When F on O's site next to P on Si's site in α-quartz SiO2 (space group P3221) (charge 0, C1 symmetry, local vibrational mode: the 2nd highest of 3, mainly a stretch of Si-F, in a phonon gap) is calculated with RPBE at r2SCAN's lattice (remark: its lab check passed, but had no case like this), the harm. freq. is 910 cm⁻¹.

When a gain peak (mostly the Si-H stretch of SiH bonded to three Si) in the infrared difference spectrum (after less before, reacting groups only, field normal to the surface, 20 cm-1 line width) of the step SiHCl3(g) → SiCl3* + H* (at the two atoms of one dimer (bare Si and bare Si)) on clean Si(001)-2×1 (2.4 nm² cell) is calculated with r2SCAN+rVV10 (remark: the product may have lower forms), the harm. freq. is 2168 cm⁻¹.